Calculated properties

Calculations on a complex of substitutional Mg on the Zn site and substitutional Ag on the Zn site in wurtzite ZnO in No. 186 (charge +1, spin 1, about C1 symmetry, nucleus: Zn with 4 O at 1.95 to 2.02 Å, 3.41 Å from the atom with the most spin) with r²SCAN on HSE06 geometries yield a CQ(⁶⁷Zn) of 10.3 MHz and a site spin magnetisation (Voronoi-cell integration) of 0.008 electrons.